First-principles data

When a Si dangling bond (backed by three Si) near the interface of ZrO2/SiO2 on Si(001) (0.7 Å into the Si from interface 4, the lower (001) face of Si against SiO2) is calculated with HSE06 hybrid DFT (remark: one site in one model), the spin-only total magnetic moment of the supercell, charge state -1 is 0.00 μ_B, the minimum bond length at the Si atom (Si–Si bond), charge state -1 is 2.355 Å and the net atomic charge on the Si atom from IAO population analysis, charge state -1 is -0.34 e.
When a single Si vacancy in the near-interface region of HfO2 on (001)-oriented Si (in Si, 8.5 Å from interface 1 (upper Si(001) face in contact with HfO2), site coordinated by 4 Si) is calculated with HSE06 hybrid DFT (remark: one site in one model), the spin-only total magnetic moment of the supercell, charge state +2 is 0.00 μ_B and the R_min(Si-Si) across the vacancy (charge +2) is 3.65 Å.
We ran HSE06 hybrid DFT on interstitial C near the interface of SiO2 on 4H-SiC(1-100) (1.1 Å into the amorphous SiO2 from interface 1, bonded to 1 C + 1 O at charge +2, bonded to 1 O + 2 Si at charge -2) (remark: one site in one model) and found that its spin-only total magnetic moment of the supercell, charge state -1 is 1 μ_B, its nearest-neighbour distance of the C atom (C–O), q = -1 is 1.341 Å, its net atomic charge on the C atom from IAO population analysis, charge state -1 is 0.00 e and its highest Hirshfeld atomic spin density, on C, q = -1 is 0.55 μ_B.
When O vacancy with added S near the amorphous SiO2/amorphous InGaZnO4 interface (model 2) (depth in a-SiO2 = 5.7 Å, relative to interface 1) is calculated with HSE06 hybrid DFT (remark: one site in one model), the spin-only total magnetic moment of the supercell, charge state +1 is 1 μ_B, the nearest-neighbour distance of the S atom (S–Si), q = +1 is 2.196 Å, the net atomic charge on the S atom from IAO population analysis, charge state +1 is 0.00 e and the highest Hirshfeld atomic spin density, on S, q = +1 is 0.73 μ_B.
When interstitial H near the interface of HfO2/SiO2 on Si(110) (2.7 Å into the amorphous SiO2 from interface 4, the lower (110) face of Si against SiO2, bonded to 1 O at charge +1, bonded to 1 H at charge -1) is calculated with HSE06 hybrid DFT (remark: one site in one model; its depth differs with its charge), the spin-only total magnetic moment of the supercell, charge state +1 is 0.00 μ_B, the nearest-neighbour distance of the H atom (H–O), q = +1 is 0.971 Å and the net atomic charge on the H atom from IAO population analysis, charge state +1 is 0.43 e.
When N on Te's site beside a vacancy of Te across the layer in free-standing monolayer 2H-MoTe2 is calculated with HSE06 hybrid DFT (remark: such sites, shapes and spins missed their lab check), the μ_spin, net, at charge -1 is 2 μ_B, the d_NN(N–Mo), q = -1 is 1.94 Å, the net atomic charge of N from Bader analysis, charge state -1 is -1.34 e, the d_NN(N–Mo), q = -2 is 1.92 Å and the net atomic charge of N from Bader analysis, charge state -2 is -1.32 e.
We ran HSE06 hybrid DFT on a Si dangling bond (backed by two Si and one O) near the interface of SiO2 on Si(001) (model 3) (distance from interface 2 into the Si: 0.8 Å) (remark: one site in one model) and found that its spin-only total magnetic moment of the supercell, charge state +1 is 0.00 μ_B, its nearest-neighbour distance of the Si atom (Si–O), q = +1 is 1.591 Å and its net atomic charge on the Si atom from IAO population analysis, charge state +1 is 0.89 e.
We ran HSE06 hybrid DFT on As_S in free-standing monolayer 1T-PtS2 (remark: such sites, shapes and spins missed their lab check) and found that its μ_spin, net, at charge +1 is 0.0 μ_B, its d_NN(As–Pt), q = +1 is 2.36 Å, its net atomic charge of As from Bader analysis, charge state +1 is 0.63 e, its μ_spin, net, at charge 0 is 1 μ_B, its d_NN(As–Pt), q = 0 is 2.41 Å and its net atomic charge of As from Bader analysis, charge state 0 is 0.49 e.
We ran HSE06 hybrid DFT on a single antimony atom adsorbed on a suspended GaS monolayer (remark: such sites, shapes and spins missed their lab check) and found that its μ_spin, net, at charge +2 is 1 μ_B, its d_NN(Sb–S), q = +2 is 2.51 Å, its elevation of the antimony atom above the sheet's outer plane of atoms with charge +2 is 1.80 Å, its net atomic charge of Sb from Bader analysis, charge state +2 is 1.04 e, its μ_spin, net, at charge +1 is 2 μ_B and its d_NN(Sb–S), q = +1 is 2.49 Å.
We ran HSE06 hybrid DFT on V_O–2H complex near the interface of a-Al2O3 on a-InGaZnO4 (depth in a-InGaZnO4 = 6.4 Å, relative to interface 1) (remark: one site in one model; the passivant doesn't stay bonded at the defect; its depth differs with its charge) and found that its spin-only total magnetic moment of the supercell, charge state +4 is 0.00 μ_B.
When Nb on Ti's site in free-standing monolayer TiS3 is calculated with HSE06 hybrid DFT (remark: such sites, shapes and spins missed their lab check), the μ_spin, net, at charge -1 is 0.0 μ_B and the d_NN(Nb–S), q = -1 is 2.48 Å.
We ran HSE06 hybrid DFT on near-interfacial V_O in an amorphous Al2O3/InGa3Zn2O8 bilayer, both layers amorphous (interface 1, depth 5.0 Å into a-InGa3Zn2O8, CN(Ga) = 2, CN(Zn) = 2) (remark: one site in one model) and found that its spin-only total magnetic moment of the supercell, charge state +2 is 0.00 μ_B and its shortest distance between neighboring atoms across the vacancy, Zn-Ga, charge state +2 is 3.11 Å.
We ran HSE06 hybrid DFT on V_Se–P_Se vacancy–substitution complex, coplanar, in isolated monolayer 2H-WSe2 (remark: such sites, shapes and spins missed their lab check) and found that its μ_spin, net, at charge -1 is 0.0 μ_B, its d_NN(P–W), q = -1 is 2.42 Å and its net atomic charge of P from Bader analysis, charge state -1 is -0.64 e.
We ran HSE06 hybrid DFT on H_i near the Si3N4/Al0.25Ga0.75N interface, both polar faces of Al0.25Ga0.75N (z = 5.8 Å into the Al0.25Ga0.75N from interface 2, Al0.25Ga0.75N N face (000-1) against Si3N4, coordination 1 N (q = +1) and 3 Al (q = -1)) (remark: one site in one model; its depth differs with its charge) and found that its spin-only total magnetic moment of the supercell, charge state -1 is 0.00 μ_B, its nearest-neighbour distance of the H atom (H–Al), q = -1 is 1.757 Å and its net atomic charge on the H atom from IAO population analysis, charge state -1 is -0.30 e.
We ran HSE06 hybrid DFT on substitutional vanadium at the Hf site in free-standing monolayer 1T-HfS2 (remark: such sites, shapes and spins missed their lab check) and found that its μ_spin, net, at charge +2 is 1 μ_B, its d_NN(V–S), q = +2 is 2.18 Å, its net atomic charge of V from Bader analysis, charge state +2 is 1.65 e, its d_NN(V–S), q = +1 is 2.31 Å, its net atomic charge of V from Bader analysis, charge state +1 is 1.53 e and its μ_spin, net, at charge 0 is 1 μ_B.
When a near-interface O vacancy with 2 N substituted for 2 O beside it, for amorphous HfO2 on amorphous In3GaZn2O8 (depth in a-In3GaZn2O8 = 0.5 Å, relative to interface 1) is calculated with HSE06 hybrid DFT (remark: one site in one model; the defect moves or rebonds away from this site), the spin-only total magnetic moment of the supercell, charge state +3 is 1 μ_B and the highest Hirshfeld atomic spin density, on N, q = +3 is 0.48 μ_B.
When C_B in free-standing monolayer h-BN is calculated with HSE06 hybrid DFT (remark: such sites, shapes and spins missed their lab check), the μ_spin, net, at charge -1 is 0.0 μ_B, the d_NN(C–N), q = -1 is 1.47 Å and the net atomic charge of C from Bader analysis, charge state -1 is 0.75 e.
We ran HSE06 hybrid DFT on interstitial H near the interface of amorphous HfO2 on amorphous InGaZn4O7 (3.4 Å into the amorphous InGaZn4O7 from interface 1, bonded to 1 O at charge +1, bonded to 2 Zn at charge -1) (remark: one site in one model; a charge may be bound only by the small cell) and found that its spin-only total magnetic moment of the supercell, charge state 0 is 1 μ_B, its nearest-neighbour distance of the H atom (H–Zn), q = 0 is 1.902 Å, its net atomic charge on the H atom from IAO population analysis, charge state 0 is -0.14 e and its highest Hirshfeld atomic spin density, on H, q = 0 is 0.38 μ_B.
We ran HSE06 hybrid DFT on Bi on S's site in free-standing monolayer 2H-WS2 (remark: such sites, shapes and spins missed their lab check) and found that its μ_spin, net, at charge -1 is 0.0 μ_B, its d_NN(Bi–W), q = -1 is 2.83 Å and its net atomic charge of Bi from Bader analysis, charge state -1 is 0.16 e.
When a trivalent silicon defect bonded to three Si atoms near the interface of Al2O3/SiO2 on Si(001) (0.5 Å deep in Si, interface 1, top SiO2/Si(001) interface) is calculated with HSE06 hybrid DFT (remark: one site in one model), the spin-only total magnetic moment of the supercell, charge state -1 is 0.00 μ_B, the minimum bond length at the Si atom (Si–Si bond), charge state -1 is 2.396 Å and the net atomic charge on the Si atom from IAO population analysis, charge state -1 is -0.32 e.
When V_O + N near the interface of a-HfO2 on a-In2O3 (depth in a-HfO2 = 5.4 Å, relative to interface 1) is calculated with HSE06 hybrid DFT (remark: one site in one model), the spin-only total magnetic moment of the supercell, charge state +2 is 1 μ_B, the nearest-neighbour distance of the N atom (N–O), q = +2 is 1.314 Å, the net atomic charge on the N atom from IAO population analysis, charge state +2 is -0.31 e and the highest Hirshfeld atomic spin density, on N, q = +2 is 0.54 μ_B.
When Au on Se's site in free-standing monolayer InSe is calculated with HSE06 hybrid DFT (remark: such sites, shapes and spins missed their lab check), the μ_spin, net, at charge +1 is 0.0 μ_B, the d_NN(Au–In), q = +1 is 2.77 Å, the net atomic charge of Au from Bader analysis, charge state +1 is -0.43 e, the μ_spin, net, at charge 0 is 1 μ_B, the d_NN(Au–In), q = 0 is 2.67 Å and the net atomic charge of Au from Bader analysis, charge state 0 is -0.55 e.
We ran HSE06 hybrid DFT on Na on Mo's site in free-standing monolayer 2H-MoS2 (remark: the spin is unsure; such sites, shapes and spins missed their lab check) and found that its μ_spin, net, at charge -1 is 2 μ_B.
When near-interfacial V_O in an amorphous Al2O3/SiO2 bilayer, both layers amorphous (interface 1, depth 0.5 Å into a-SiO2, CN(Al) = 1, CN(Si) = 1) is calculated with HSE06 hybrid DFT (remark: one site in one model), the spin-only total magnetic moment of the supercell, charge state 0 is 0.00 μ_B and the shortest distance between neighboring atoms across the vacancy, Si-Al, charge state 0 is 2.58 Å.
When an O vacancy near the interface of SiO2 on polar GaN surfaces (depth 1.2 Å in a-SiO2 from interface 1 with the Ga face (0001) of GaN, site with 1 Ga and 1 Si neighbours) is calculated with HSE06 hybrid DFT (remark: one site in one model), the spin-only total magnetic moment of the supercell, charge state 0 is 0.00 μ_B and the shortest distance between neighboring atoms across the vacancy, Si-Ga, charge state 0 is 2.62 Å.
When V_O + F near the interface of a-Al2O3 on a-In3GaZn2O8 (depth in a-In3GaZn2O8 = 6.7 Å, relative to interface 2) is calculated with HSE06 hybrid DFT (remark: one site in one model), the spin-only total magnetic moment of the supercell, charge state +1 is 0.00 μ_B, the nearest-neighbour distance of the F atom (F–In), q = +1 is 2.119 Å and the net atomic charge on the F atom from IAO population analysis, charge state +1 is -0.51 e.
When a missing nitrogen atom near the interface of Al0.25Ga0.75N coherently grown on GaN(0001) (in GaN, 4.2 Å from interface 1 (GaN (0001), Ga face, against Al0.25Ga0.75N), 4 Ga neighbours) is calculated with HSE06 hybrid DFT (remark: one site in one model), the spin-only total magnetic moment of the supercell, charge state +1 is 0.00 μ_B and the R_min(Ga-Ga) across the vacancy (charge +1) is 3.21 Å.
We ran HSE06 hybrid DFT on an N vacancy near the interface of Si3N4 on the polar faces of GaN (1.2 Å into the amorphous Si3N4 from interface 1, the Ga face, (0001), of GaN against Si3N4, at a site bonded to 1 Ga + 2 Si) (remark: one site in one model) and found that its spin-only total magnetic moment of the supercell, charge state -1 is 0.00 μ_B and its R_min(Si-Si) across the vacancy (charge -1) is 2.33 Å.
When isolated O adatom on an unsupported 1T-SnS2 monolayer is calculated with HSE06 hybrid DFT (remark: the same atoms are lower as another defect; such sites, shapes and spins missed their lab check), the μ_spin, net, at charge +2 is 0.0 μ_B, the d_NN(O–S), q = +2 is 1.54 Å, the net atomic charge of O from Bader analysis, charge state +2 is -1.29 e, the μ_spin, net, at charge +1 is 1 μ_B, the d_NN(O–S), q = +1 is 1.54 Å and the net atomic charge of O from Bader analysis, charge state +1 is -1.30 e.
We ran HSE06 hybrid DFT on Sn substituting for In, with extra H, close to the interface of amorphous Al2O3 with bixbyite-type In2O3(001) (in bixbyite In2O3, 6.6 Å from interface 1) (remark: one site in one model) and found that its spin-only total magnetic moment of the supercell, charge state +2 is 0.00 μ_B.
We ran HSE06-D3(BJ) on r²SCAN+rVV10 geometries on one Cl atom on free-standing pristine hexagonal bilayer SiO2 (at the transition state for passing through) and found that its total spin magnetic moment is 1 μ_B and its calculated E_LUMO − E_HOMO at Γ (84 sheet atoms per periodic cell) is 2.48 eV.
We ran HSE06 hybrid DFT on a Si dangling bond (backed by three Si, a model of the Pb1 centre) with added SH near the interface of Si4O5N2 layer on Si(001) (distance from interface 2 into the Si: 1.1 Å) (remark: one site in one model) and found that its spin-only total magnetic moment of the supercell, charge state 0 is 0.00 μ_B.